Calculations on AgRbF3 (I4/mcm) with AM05 (remark: doubtful: it includes the strain energy of another functional's geometry) yield a heat of formation of -1.82 eV/atom. Calculations on substitutional chromium on the tungsten site (next to 6 S) in W2S3Se (P3m1) (1 in 8) with PBE+D3(BJ) (remark: doubtful) yield a cell length a of 3.171 Å, a lattice parameter c of 12.25 Å, a mean distance between the dopant and its 6 nearest neighbours of 2.336 Å and a relative change in mean atomic volume of -1.143 %. Calculations on a (001) slab of Li4NH (I4_1/a) (7.4 Å film) with LAK yield a calculated direct gap Eg,dir of 1.131 eV. With SevenNet-l3i5 (machine-learned potential), we obtain for In2ScYN4 (P2/m) a V/N of 13.1 Å³/atom.